When a bilayer of MoSiGeN4 (N-Ge-N-Mo-N-Si-N from the bottom) on MoSiGeN4 (N-Si-N-Mo-N-Ge-N from the bottom) in AbBcBbA BcCaCcB stacking (sites lettered from the bottom, anions in capitals) is calculated with rev-vdW-DF2 with spin-orbit coupling (remark: not checked against measurements), the mean electrostatic potential at the upper layer's atoms minus the lower's is 79.5 mV.
We ran rev-vdW-DF2 with spin-orbit coupling on a GaSe-type In$_2$SSe bilayer in AbbA BccB stacking with the layers facing each other through their Se planes, each layer Se-In-In-S from the interface outward (sites lettered from the bottom, anions in capitals) (remark: not checked against measurements) and found that its mean electrostatic potential at the upper layer's atoms minus the lower's is -15.4 mV.
When a GaSe-type Ga$_2$SSe bilayer in AbbA BccB stacking with the layers facing each other through their Se planes, each layer Se-Ga-Ga-S from the interface outward (sites lettered from the bottom, anions in capitals) is calculated with rev-vdW-DF2 with spin-orbit coupling (remark: not checked against measurements), the mean electrostatic potential at the upper layer's atoms minus the lower's is -24.3 mV.
When a bilayer of ZrSSe (Se-Zr-S from the bottom) on ZrSSe (S-Zr-Se from the bottom) in AbC AcB stacking (sites lettered from the bottom, anions in capitals) is calculated with rev-vdW-DF2 with spin-orbit coupling (remark: not checked against measurements), the mean electrostatic potential at the upper layer's atoms minus the lower's is 79.3 mV.